trigonal PtNiSi [P3m1], (11-20) face, film 7.8 angstroms in thickness
functional: r2SCAN+rVV10
DOS within ~0.2 eV of E_F: 0.535 states/eV per atom